{"formula": "Sc4Ga3Sn", "sg": "Imm2", "xc": "linear response in r2SCAN", "electron-phonon coupling λ": 0.30}
{"formula": "ZrTi2Ga4", "sg": "I4/mmm", "xc": "linear response in r2SCAN", "electron-phonon coupling λ": 0.44}
{"formula": "Sc5CO5", "sg": "C2/m", "xc": "linear response in r2SCAN", "electron-phonon coupling λ": 0.26}
{"formula": "Ho3O2Se", "sg": "P-3m1", "case": "spin-orbit: if heavy", "xc": "linear response in r2SCAN", "electron-phonon coupling λ": 0.83}
{"formula": "MgAgIn14", "sg": "P4/mmm", "xc": "linear response in r2SCAN", "electron-phonon coupling λ": 1.03}
{"formula": "La2Rh2Zn", "sg": "C2/c", "xc": "linear response in r2SCAN", "electron-phonon coupling λ": 0.548}
{"formula": "Dy2BC", "sg": "C2/m", "xc": "linear response in r2SCAN", "electron-phonon coupling λ": 0.37}
{"formula": "Sc3PdGa3", "sg": "Cmcm", "case": "spin-orbit: if heavy", "xc": "linear response in r2SCAN", "electron-phonon coupling λ": 0.65}
{"formula": "Cu2TiAl", "sg": "Fm-3m", "xc": "linear response in r2SCAN", "electron-phonon coupling λ": 0.28}
{"formula": "KRhAs", "sg": "P4/nmm", "xc": "linear response in r2SCAN", "electron-phonon coupling λ": 0.34}
{"formula": "ordered Zr0.75Ti0.25N", "sg": "R-3m", "xc": "linear response in r2SCAN", "electron-phonon coupling λ": 0.84}
{"formula": "Ba6RhPt2", "sg": "Pnnm", "xc": "linear response in r2SCAN", "electron-phonon coupling λ": 0.187}
{"formula": "Zr2TiN", "sg": "Immm", "xc": "linear response in r2SCAN", "electron-phonon coupling λ": 0.36}
{"formula": "Yb2Zn17", "sg": "R-3m", "xc": "linear response in r2SCAN", "electron-phonon coupling λ": 0.36}
{"formula": "ScZr4N4", "sg": "C2/m", "case": "spin-orbit: if heavy", "xc": "linear response in r2SCAN", "electron-phonon coupling λ": 0.64}
{"formula": "V3N2", "sg": "R-3c", "xc": "linear response in r2SCAN", "electron-phonon coupling λ": 0.72}
{"formula": "ZrPt6Ga", "sg": "P4/mmm", "xc": "linear response in r2SCAN", "electron-phonon coupling λ": 0.29}
{"formula": "antiperovskite La3InO", "sg": "Pm-3m", "xc": "linear response in r2SCAN", "electron-phonon coupling λ": 0.32}
{"formula": "MoP2", "sg": "Cmc2_1", "xc": "linear response in r2SCAN", "electron-phonon coupling λ": 0.18}
{"formula": "α-Ti3AlC2", "xc": "linear response in r2SCAN", "electron-phonon coupling λ": 0.19}
{"formula": "Ti6C5", "sg": "C2/m", "xc": "linear response in r2SCAN", "electron-phonon coupling λ": 0.23}
{"formula": "Mg2Cu", "sg": "Fddd", "xc": "linear response in r2SCAN", "electron-phonon coupling λ": 0.19}
{"formula": "CaPdIn", "sg": "Pnma", "xc": "linear response in r2SCAN", "electron-phonon coupling λ": 0.297}
{"formula": "anti-CdI2-type Ta2C", "xc": "linear response in r2SCAN", "electron-phonon coupling λ": 0.19}